Computed values

Crystal, Case, Method, Remark, "E_IS − E(site⁰) − E(H2, gas) [eV]"
interfacial O vacancy in La-doped HfO2/SiO2 on Si(001), "4.8 Å into the amorphous HfO2 from interface 2, the first interface of SiO2 with HfO2, total charge 0, reaction: the O vacancy + H2 → 2 H on its cations", HSE, one path at one site in one model; the reactants have a lower arrangement; not checked against measurements, 0.05